DFT results

Formula	System	Functional	Remark	Result
the reaction BF2* → BF* + F* on Mo(321)	-	rev-vdW-DF2	not checked against measurements	reaction energy (each species adsorbed separately) -1.16 eV
amorphous In-Ga-Zn oxide (In:Ga:Zn = 5:1:6)	In atom (with a share of the trapped electrons; neighbours O at 2.08, 2.16 and 2.19 Å; H at 2.24 Å; nearest metal Zn at 2.56 Å; 1.97 Å from the defect) at an O vacancy holding one H (charge -1; as H on metal; the missing O was bonded to 2 In and 2 Zn; nearest metals Zn at 1.8 Å, In at 2.0 Å, Zn at 2.3 Å, In at 2.7 Å and In at 3.7 Å)	r2SCAN ΔSCF	not checked against measurements; a learned potential made the glass; it may ionize in a larger cell; metals trap two of the electrons, and in HSE06 such forms are almost never as stable as charge +1; without the cell's charged background, about 0.2 eV higher per unit of positive charge	core-level In 3d binding-energy shift (relative to its element's mean in the defect-free film) -0.71 eV
Br⁻ formation from gaseous TaBr2 by electron-induced ion-pair dissociation, leaving TaBr⁺	-	ωB97M-V//ωB97X-D3(BJ)	not checked against measurements; a ground state's spin is unsure	thermochemical threshold energy at 0 K 8.48 eV
the reaction Rh(C2H4)2(Cp)* → Rh(C2H4)2* + (Cp)* on Rh(111) precovered with 12.7 H per nm²	1.57 nm² cell	r2SCAN+rVV10//rev-vdW-DF2	the same calculation in rev-vdW-DF2 missed its lab check on clean surfaces' barriers; DFT didn't follow the whole path; the saddle is mainly another motion than the bond's breaking; the slab's lower magnetic state isn't used	activation barrier from the adsorbed reactant 0.46 eV